When Cu2 Ge1 S4 Sr1 [P3221, #154] is calculated with DFT-r2SCAN, the formation energy per atom is -0.9 eV atom⁻¹.
We ran DFT-HSE06 on Cu2 S3 Se1 Si1 Zn1 [Cm, #8] and found that its formation energy per atom is -0.7 eV atom⁻¹.
When Cd1 Cs2 Sn1 Te4 [I-42m, #121] is calculated with r2SCAN+rVV10, the formation energy per atom is -0.8 eV atom⁻¹.
We ran DFT-r2SCAN on Lu2 O5 Zr1 [P-1, #2] and found that its formation energy per atom is -3.8 eV atom⁻¹.